## palladium at the coincidence-lattice interface between the (001) faces of Cu and TiN, on the highest-compression Cu site, 1 solute per 0.83 nm², 13:9 surface-cell ratio, 33.7° in-plane rotation, TiN under 1.5% and 1.5% strain
DFT-r2SCAN results
remark: not checked against measurements; an idealized interface, with no sites tried inside the TiN
segregation energy from substitutional solution in bulk copper (negative when the solute is bound): 0.10 eV

## V at the coincidence interface between Cu(111) and bcc Ta(110), 0.78 nm² of interface per solute atom, supercell with 14:10 surface cells, rotation angle 10.2°, in-plane strains in Ta of 3.1% and -2.7%
DFT-PBEsol results
remark: not checked against measurements; an idealized interface, with no sites tried inside the Ta
E_seg at the most favorable segregation site, relative to a substitutional site in bulk Cu (negative if bound): -0.55 eV

## Li-doped Cu Σ5 (310)[001] symmetric tilt grain boundary (fcc), solute on the Cu site 2.7 Å away from the interface plane, boundary area of 0.81 nm² per solute atom
DFT-r2SCAN results
remark: this method missed its lab check
segregation energy from substitutional solution in bulk copper (negative when the solute is bound): -0.05 eV

## As at the coincidence interface of Cu(111) with β-Si3N4(0001), substituting on the most open Cu site, one solute atom per 0.50 nm², matched at 9:1 surface cells, rotated by 0°, Si3N4 strained by -0.3% and -0.3%
DFT-r2SCAN results
remark: not checked against measurements; an idealized interface, with no sites tried inside the Si3N4
segregation energy from substitutional solution in bulk copper (negative when the solute is bound): -0.56 eV

## Mg at the coincidence interface of Cu(111) with Ta-terminated rock-salt TaN(111), one solute atom per 0.72 nm², matched at 13:9 surface cells, rotated by 13.9°, TaN strained by -2.3% and -2.3%
RPBE results
remark: not checked against measurements; an idealized interface, with no sites tried inside the TaN; the partner has distorted
E_seg at the most favorable segregation site, relative to a substitutional site in bulk Cu (negative if bound): -0.20 eV

## Bi at the coincidence interface of Cu(111) with N-terminated wurtzite AlN(000-1), substituting on the most open Cu site, one solute atom per 0.72 nm², matched at 13:9 surface cells, rotated by 13.9°, AlN strained by -2.2% and -2.2%
DFT-r2SCAN results
remark: not checked against measurements; an idealized interface, with no sites tried inside the AlN; the cell's two interfaces act on each other across the thin layer; may depend strongly on the coverage
segregation energy from substitutional solution in bulk copper (negative when the solute is bound): -1.11 eV